Formula  Space group  Case  Method  Remark  Result
Si  -  C–As complex (Cᵢ–As_Si), charge +1, C1 symmetry, local vibrational mode: the highest of 2  HSE06 at r2SCAN's lattice  -  ω_harm (64-site cell, 1 k-point) 995 cm^-1
otherwise hydrogen-terminated Ge(110) surface  -  gain peak (mostly the Ge-H stretch of GeH bonded to three Ge) in the infrared difference spectrum (after less before, reacting groups only, field normal to the surface, 20 cm-1 line width) of the step SiH2Cl2(g) → SiHCl2* + H* (at two bonded surface atoms (bare Ge and bare Ge)), 1.4 nm² per periodic cell  r2SCAN+rVV10  the product may have lower forms  harmonic vibrational wavenumber ν̃ 2063 cm^-1
low-cristobalite SiO₂(101) (single-silanol coverage: 4.9 nm⁻²)  -  band of the Hf-O stretch of OH bonded to Hf (mixed with the Zr-O stretch of O bonded to Hf and Zr; one mode per cell) at the reacting site after the step Hf-O-H* + ZrCl4 → Hf-O-ZrCl3* + HCl (earlier: HfCl4 binds at O-H and loses Cl as HCl, then H2O replaces the grafted group's Cl with OH, releasing HCl (three times)), 1.6 nm² per periodic cell  PBEsol  such values missed their lab check in r2SCAN+rVV10; the product may have lower forms  harmonic vibrational wavenumber ν̃ 633 cm^-1
wurtzite GaN  P63mc  interstitial N, charge -1, Cs symmetry, local vibrational mode: the highest of 5, mainly a stretch of N-N  RPBE at r2SCAN's lattice  -  ω_harm 1061 cm^-1
β-Si₃N₄  -  O–O complex (Oᵢ–Oᵢ), charge -2, C1 symmetry, local vibrational mode: the only one found about its light atoms, an asymmetric N-N-Si stretch  r2SCAN  the defect has a further local mode, which wasn't calculated; may lie within the host's longitudinal optical band  ω_harm 1161 cm^-1; harmonic wavenumber after ¹⁴N → ¹⁵N isotopic substitution at the defect N atom 1141 cm^-1; ω_harm (¹⁴N → ¹⁵N at an N 1.45 Å from the defect N) 1151 cm^-1
4H-SiC  P63mc  interstitial H, 4H polytype, charge +1, Cs symmetry, local vibrational mode: the highest of 3, mainly a stretch of C-H  RPBE at r2SCAN's lattice  -  ω_harm 2668 cm^-1
zinc-blende Si₀.₅Ge₀.₅  F-43m, No. 216  H–F complex (Hᵢ–Fᵢ), an ordered alloy, charge 0, C3v symmetry, local vibrational mode: the 5th highest of 5, in a phonon gap  r2SCAN  its lab check passed, but had no case like this  ω_harm 263 cm^-1; harmonic wavenumber for ²⁸Si → ³⁰Si substitution at a site 1.70 Å from the F atom of the defect 260 cm^-1
hydroxylated monoclinic HfO2(-111), with 2.3 terminal OH and 2.3 bridging OH per nm²  -  band of the bend of OH bonded to Hf (one mode per cell) at the reacting site before the step (O)2HfCl2* + H2O → (O)2HfCl(OH)* + HCl (earlier: HfCl4 binds at O-H and loses Cl as HCl, then the grafted group loses Cl as HCl to another O-H), 1.3 nm² cell  PBEsol  such values missed their lab check in r2SCAN+rVV10  harmonic vibrational wavenumber ν̃ 684 cm^-1
bixbyite In₂O₃  Ia-3, No. 206  N at an interstitial site (Nᵢ), charge +2, C1 symmetry, local vibrational mode: the 3rd highest of 3, mostly of atoms other than the defect's N  r2SCAN  its lab check passed, but had no case like this  ω_harm 741 cm^-1; harmonic wavenumber after ¹⁴N → ¹⁵N isotopic substitution at the defect N atom 739 cm^-1
ordered Hf₀.₅Zr₀.₅O₂  Pc, No. 7  H–vacancy complex (Hᵢ–Vac_Hf), polar orthorhombic phase, Hf and Zr in alternate (001) planes, charge -3, C1 symmetry, local vibrational mode: the highest of 2, mainly a stretch of O-H  PBEsol at r2SCAN's lattice  -  ω_harm 3586 cm^-1
hydroxylated (0001) surface of α-Al₂O₃ at a bridging OH coverage of 15.3 nm⁻²  -  band of the O-H stretch of hydrogen-bonded OH bonded to two Al and Hf (2 modes per cell) at the reacting site after the step O-H* + HfCl4 → O-HfCl3* + HCl, 1.4 nm² per periodic cell  r2SCAN+rVV10  such values missed their lab check in r2SCAN+rVV10; the product may have lower forms  intensity-weighted mean harmonic frequency 3385 cm^-1; harmonic frequency with H replaced by D 2464 cm^-1
pristine Ru(0001)  -  band of the symmetric N-C stretch of CH3 bonded to N (mixed with the rock of CH3 bonded to N; one mode per cell) at the reacting site before the step NMe2* + H* → HNMe2 (earlier: HNMe2 dissociates at a bond to H), 1.0 nm² per periodic cell  rev-vdW-DF2  such values missed their lab check in r2SCAN+rVV10  harmonic vibrational wavenumber ν̃ 902 cm^-1
monoclinic ZrO₂  P2₁/c, No. 14  O–O complex (Oᵢ–Oᵢ), charge +2, C1 symmetry, local vibrational mode: the 2nd highest of 2  HSE06 at r2SCAN's lattice  its lab check passed, but had no case like this; may lie within the host's longitudinal optical band  ω_harm 962 cm^-1
(10-10) face of AlN whose topmost Al atoms each carry one NH₂ and whose topmost N atoms each carry one H  -  band of the Al-N stretch of NH2 bonded to Al (mixed with the rock of NH2 bonded to Al; motion of the slab's own bonds; the higher in wavenumber of 2 such; one mode per cell) at the reacting site before the step N-H* + Hf(NMe2)4 → N-Hf(NMe2)3* + HNMe2, 0.9 nm² per periodic cell  r2SCAN+rVV10  -  harmonic vibrational wavenumber ν̃ 751 cm^-1
hydroxylated (0001) face of wurtzite-phase ZnO with bridging OH at an areal density of 5.6 nm⁻²  -  band of the bend of OH bonded to three Zn (the higher in wavenumber of 2 such; one mode per cell) at the reacting site after the step O-H* + MoO2Cl2 → O-MoO2Cl* + HCl, 1.1 nm² per periodic cell  rev-vdW-DF2  such values missed their lab check in r2SCAN+rVV10; the slab has an unscreened polarization field; the product may have lower forms  harmonic vibrational wavenumber ν̃ 694 cm^-1
gaseous IrF2⁻  -  triplet, anion of: iridium difluoride  ωB97X-D3(BJ)  -  ω_1 (harmonic, 4 modes in ascending order) 176 cm^-1; ω_2 (harmonic, 4 modes in ascending order) 177 cm^-1; ω_3 (harmonic, 4 modes in ascending order) 579 cm^-1; ω_4 (harmonic, 4 modes in ascending order) 590 cm^-1
gaseous AlO2⁻  -  singlet, anion of: aluminium dioxide  ωB97X-D3(BJ)  -  ω_1 (harmonic, 4 modes in ascending order) 279 cm^-1; ω_2 (harmonic, 4 modes in ascending order) 282 cm^-1; ω_3 (harmonic, 4 modes in ascending order) 821 cm^-1; ω_4 (harmonic, 4 modes in ascending order) 1172 cm^-1